DFT results

| crystal | system | method | remark | IR intensity per cell from the dynamic dipole normal to the surface [km/mol] |
|---|---|---|---|---|
| Q³ α-cristobalite SiO$_2$(101) surface (4.9 SiOH nm⁻²) | band of the symmetric N-C stretch of CH3 bonded to N (3 modes per cell) at the reacting site after the step Zn-O-H* + Hf(NMe2)4 → Zn-O-Hf(NMe2)3* + HNMe2 (earlier: ZnMe2 binds at O-H and loses Me as CH4, then H2O replaces the grafted group's Me with OH, releasing CH4), simulation cell of 1.6 nm² | r2SCAN+rVV10 | not checked against measurements; the product may have lower forms | 35 |